1. Ga5AlSb6 (Pmm2): HSE06 calculated max. energy gap near E_F 0.997 eV, calculated E_LUMO − E_HOMO 0.997 eV
2. Pb-Sn compound Pb7Sn2 (P-31m): PBEsol formation energy per atom -0.01 eV atom⁻¹